Calculations on Zr$_{2}$BiLiO$_{6}$ in C2/m with HSE06@PBE yield a calculated smallest direct gap of 4.133 eV.
With GLLB-SC, we obtain for AlGaSb$_{2}$ in R3m (-2% biaxial strain in the (0001) plane) a calculated smallest direct gap of 1.117 eV.